DFT results

a single P adatom on W(100) / GGA-PBEsol (remark: the same calculation in r2SCAN+rVV10 missed its lab check on barriers) / hopping barrier along the easiest diffusion direction: 1.922 eV / adatom migration barrier for hopping in the second most favourable direction: 1.955 eV
H_1 on clean RuAl(110) / rev-vdW-DF2 (remark: the same calculation in r2SCAN+rVV10 missed its lab check on barriers) / hopping barrier along the easiest diffusion direction: 0.334 eV / adatom migration barrier for hopping in the second most favourable direction: 0.690 eV
antimony adatom on aluminum (100) / GGA-PBEsol (remark: the same calculation in r2SCAN+rVV10 missed its lab check on barriers) / hopping barrier along the easiest diffusion direction: 0.684 eV
a single Al adatom on Ir(100) / r2SCAN+rVV10 (remark: this method missed its lab check on barriers) / hopping barrier along the easiest diffusion direction: 1.185 eV / E$_{a}$ (exchange mechanism, adatom with surface atom): 1.550 eV
isolated Au adatom on Ti(0001) under 3% biaxial tensile strain / GGA-PBEsol (remark: not checked against measurements) / hopping barrier along the easiest diffusion direction: 0.119 eV
single nickel adatom on ruthenium (0001) subjected to 3% in-plane biaxial compression / GGA-PBEsol (remark: not checked against measurements) / hopping barrier along the easiest diffusion direction: 0.206 eV
a single P adatom on bare monoclinic HfO2(-111) / GGA-PBEsol (remark: the same calculation in r2SCAN+rVV10 missed its lab check on barriers) / hopping barrier along the easiest diffusion direction: 1.162 eV / adatom migration barrier for hopping in the second most favourable direction: 1.165 eV
one Ga atom adsorbed on O-covered TiN(111) (1 ML O at the positions of the next N plane) / RPBE (remark: the same calculation in r2SCAN+rVV10 missed its lab check on barriers; an idealized termination) / hopping barrier along the easiest diffusion direction: 0.025 eV
a single Cl adatom on monolayer 1T-ZrS2 / HSE06//r2SCAN+rVV10 (remark: the same calculation in r2SCAN+rVV10 missed its lab check on barriers) / hopping barrier along the easiest diffusion direction: 0.222 eV
a single S adatom on Ta(110) / RPBE (remark: the same calculation in r2SCAN+rVV10 missed its lab check on barriers) / hopping barrier along the easiest diffusion direction: 0.630 eV
tin adatom on molybdenum (100) / r2SCAN+rVV10 (remark: this method missed its lab check on barriers; the slab's magnetism may be an artefact) / hopping barrier along the easiest diffusion direction: 1.367 eV / E$_{a}$ (exchange mechanism, adatom with surface atom): 1.618 eV
a single Cr adatom on monolayer MoTe2 / r2SCAN+rVV10 (remark: this method missed its lab check on barriers; the program warned about an electronic state) / hopping barrier along the easiest diffusion direction: 0.230 eV
single Cl adatom on monolayer MoSe$_{2}$ / rev-vdW-DF2 (remark: the same calculation in r2SCAN+rVV10 missed its lab check on barriers) / hopping barrier along the easiest diffusion direction: 0.118 eV
one S atom adsorbed on a monolayer of h-BN / r2SCAN+rVV10 (remark: this method missed its lab check on barriers; assumes that the spin changes freely along the path) / hopping barrier along the easiest diffusion direction: 0.540 eV
single S adatom on bare W-terminated WC(0001) / rev-vdW-DF2 (remark: the same calculation in r2SCAN+rVV10 missed its lab check on barriers) / hopping barrier along the easiest diffusion direction: 0.824 eV
isolated Ni adatom on Cu(100) under 3% biaxial tensile strain / RPBE (remark: not checked against measurements) / hopping barrier along the easiest diffusion direction: 0.799 eV / E$_{a}$ (exchange mechanism, adatom with surface atom): 0.386 eV